Simulation summary

[DFT-r2SCAN] trigonal CoPd3In2Se6 [P-3m1, trigonal]: ΔHf = -0.44 eV/atom
[r2SCAN+rVV10] CuGa2Se3Cl [Cm]: ΔHf = -0.73 eV/atom
[DFT-r2SCAN] Sr2Pd5Ge3 [Ibam]: ΔHf = -0.69 eV/atom
[DFT-r2SCAN] tetragonal Pd2AgBi [P4/mmm, tetragonal]: ΔHf = -0.14 eV/atom
[DFT-r2SCAN] CoTe2 [Pa-3]: ΔHf = -0.14 eV/atom [experimental value: CoTe2 (Pnnm): formation enthalpy = -19.5 kcal/mol (measured at 603-723 K, corrected to 298 K with estimated heat capacity change, emf cell)]
[DFT-r2SCAN] FeRuIr [Imm2]: ΔHf = 0.01 eV/atom
[r2SCAN+rVV10] cubic Cs2NaEuBr6 [Fm-3m, cubic]: ΔHf = -1.96 eV/atom
[r2SCAN+rVV10] orthorhombic Cs2Zn3GeP4 [C222, orthorhombic]: ΔHf = -0.43 eV/atom